With CCSD(T)//ωB97X-D3(BJ), we obtain for the OH⁺ + ScH2 + 2e⁻ fragmentation channel of gas-phase ScH2(OH) under electron impact (remark: not checked against measurements) a thermochemical threshold at 0 K of 18.78 eV.
Calculations on the gas-phase ion-pair formation e⁻ + GeH2(OMe)2 → GeH2(OMe)⁻ + OCH3⁺ (rearranged) + e⁻ with B2GP-PLYP-D3(BJ)//ωB97X-D3(BJ) (remark: not checked against measurements) yield a thermochemical threshold at 0 K of 9.36 eV.
With PBE0-D3(BJ)//ωB97X-D3(BJ), we obtain for the gas-phase ion-pair formation e⁻ + WO(NMe2)2 → WO(NMe2)⁺ + NMe2⁻ + e⁻ (remark: not checked against measurements; a ground state's spin is unsure) a thermochemical threshold at 0 K of 10.84 eV.
With r2SCAN-D4//ωB97X-D3(BJ), we obtain for the gas-phase dissociative ionization e⁻ + IrCp(CO)(NCMe) → IrCp(NCMe)⁺ + CO + 2 e⁻ (NCMe: acetonitrile) (remark: not checked against measurements) a thermochemical threshold at 0 K of 8.78 eV.
Calculations on the gas-phase ion-pair formation e⁻ + C3F8 → n-C3F7⁺ + F⁻ + e⁻ (parent molecule: octafluoropropane) with PBE0-D3(BJ)//ωB97X-D3(BJ) (remark: not checked against measurements) yield a thermochemical threshold at 0 K of 11.08 eV.
Calculations on the gas-phase dissociative electron attachment e⁻ + LaH(vinyl)2 → LaH(vinyl)⁻ + C2H3 with ωB97M-V//ωB97X-D3(BJ) (remark: not checked against measurements) yield a thermochemical threshold at 0 K of 2.83 eV.
Calculations on the gas-phase dissociative ionization e⁻ + Ni(CO)2(PMe3) → Ni(CO)(PMe3)⁺ + CO + 2 e⁻ with PBE0-D3(BJ)//ωB97X-D3(BJ) (remark: not checked against measurements; the double hybrid and the other functionals disagree) yield a thermochemical threshold at 0 K of 7.60 eV.
With B2GP-PLYP-D3(BJ)//ωB97X-D3(BJ), we obtain for the gas-phase ion-pair formation e⁻ + Mo(NMe2) → Mo⁺ + NMe2⁻ + e⁻ (remark: not checked against measurements) a thermochemical threshold at 0 K of 8.84 eV.